First-principles data

crystal & symmetry & theory & remark & incompressibility [GPa] \\
\hline
AgMnCdAlO4 & I-4 & DFT (PBEsol) & - & 121 \\
AuPd2Sn & I-4m2 & DFT (PBEsol) & - & 163 \\
tetragonal Au₂MgMnN₂Pd₄ & I4/mmm & PET-OMat-S (machine-learned potential) & not the ground state & 148 \\
KHClI & Pm & HSE06 hybrid DFT & - & 6 \\
trigonal S₃Se₃Sn₂Zr & P3m1 & rVV10 & - & 35 \\
monoclinic AlGa₂In₃P₆ & C2/m & PET-OMAD-S (machine-learned potential) & - & 84 \\
cubic HfMgRhRu & F4̄3m & PET-MAD-S 1.6 (machine-learned potential) & - & 155 \\
PbGe7 & P-4m2 & DFT (PBEsol) & - & 58 \\